| Formula | Symmetry | System | Theory | Remark | Result |
|---|---|---|---|---|---|
| Nb2CSe2 | R-3m, #166 | atomically thin sheet, thickness of 3 layers | r2SCAN+D3(BJ) | doubtful | cleaving energy 0.57 J/m2 |
| SrNiAs2 | Cmcm, #63 | - | rMS-RPBEl | doubtful: it includes the strain energy of another functional's geometry | ΔH_f -0.73 eV/atom |